Simulation summary

CeTcMnSi₂ (I4̄m2) was studied in r2SCAN meta-GGA, where its density of states at the Fermi energy equals 0.59 per eV per atom.

Within r2SCAN meta-GGA, Hf₂Cu₃ (I4/mmm) is found to have a density of states at the Fermi energy of 0.49 per eV per atom.

Within r2SCAN meta-GGA, La₄In₂O (I4/mmm) is found to have a density of states at the Fermi energy of 0.40 per eV per atom.

CaMgCu₂Ga₂ (P3̄m1) was studied in r2SCAN meta-GGA, where its density of states at the Fermi energy equals 0.34 per eV per atom.

Within r2SCAN meta-GGA, Y3IrAg2 (Cmmm) is found to have a density of states at the Fermi energy of 0.62 per eV per atom.

ScMgZrAg (P4mm) was studied in r2SCAN meta-GGA, where its density of states at the Fermi energy equals 0.84 per eV per atom.

Within r2SCAN meta-GGA, La3FeSn (Pm-3m) is found to have a density of states at the Fermi energy of 0.45 per eV per atom.

Within r2SCAN meta-GGA, Y₂CoIr (Fm3̄m) is found to have a density of states at the Fermi energy of 0.33 per eV per atom.

Y4Bi2AsSe (P2/m) was studied in r2SCAN+rVV10, where its density of states at the Fermi energy equals 0.26 per eV per atom.

Within r2SCAN meta-GGA, Co₄Ir (Imma) is found to have a density of states at the Fermi energy of 0.67 per eV per atom.

Mg₁₂In₃Bi (P4/mmm) was studied in r2SCAN meta-GGA, where its density of states at the Fermi energy equals 0.43 per eV per atom.

Within r2SCAN meta-GGA, Rh3Zn2Ga (Cmmm) is found to have a density of states at the Fermi energy of 0.32 per eV per atom.

Y₂CoPtSi₄ (Amm2) was studied in r2SCAN meta-GGA, where its density of states at the Fermi energy equals 0.41 per eV per atom.

Pd2In (Pnma) was studied in r2SCAN meta-GGA, where its density of states at the Fermi energy equals 0.40 per eV per atom.

Ti₄RuAg (P4/mmm) was studied in r2SCAN meta-GGA, where its density of states at the Fermi energy equals 0.47 per eV per atom.

Ti₈V₂Ir (C2/m) was studied in r2SCAN meta-GGA, where its density of states at the Fermi energy equals 0.78 per eV per atom.